Simulation summary

Task: estimate the r²SCAN+rVV10 result for a shorted capacitor of polar (Pca21) ZrO2 (001) between O-ended RuO2(100) electrodes (8 cation planes thick, rutile RuO2 strained to fit the film, abrupt single-domain model, polarization counted from cubic fluorite, polarized from bottom to top, with one O moved from the film's outermost layer into the electrode at the top interface, one per 80 Å², neutral cell) (remark: not checked against measurements; an electrode reconstructed; the film's middle turned into the tetragonal phase).
Answer: vacancy–Zr NN distance in the optimized structure 2.09 Å, vacancy–Ru NN distance in the optimized structure 2.21 Å, vacancy–O NN distance in the optimized structure 2.23 Å, optimised nearest-neighbour separation of the displaced oxygen from ruthenium 1.88 Å and distance from the moved O to the nearest O (after relaxation) 2.15 Å

Task: estimate the r²SCAN+rVV10 result for a short-circuited Ru(0001)/ZrO2(001)/Ru(0001) capacitor with a polar Pca2_1 film (8 cation planes thick, hcp Ru strained to fit the film, abrupt single-domain model, polarization counted from cubic fluorite, polarized from bottom to top, with one O moved from the film's outermost layer into the electrode at the top interface, one per 80 Å², neutral cell) (remark: not checked against measurements; the electrode is strained by up to 5.5%).
Answer: vacancy–Zr NN distance in the optimized structure 1.99 Å, vacancy–Ru NN distance in the optimized structure 2.31 Å, vacancy–O NN distance in the optimized structure 2.04 Å and optimised nearest-neighbour separation of the displaced oxygen from ruthenium 1.90 Å